bare, distorted (100) surface of cubic TaN, surface Ta atom (bonded to 4 N, and to C of the adsorbate; 0.7 Å below the adsorbate-free surface's top heavy atom; one of 2 alike) beside reacted CF2 (split into C (on N and Ta) and 2 × F (on Ta)), adsorbate coverage of 0.65 per nm² / r2SCAN+rVV10 (remark: the thin slab distorts; the surface is metastable, as it has a lower form; other products may be lower) / shortest Ta–N bond length 2.13 Å / longest Ta-N bond distance 2.26 Å / interatomic distance of the Ta-C bond (substrate to adsorbate) 2.16 Å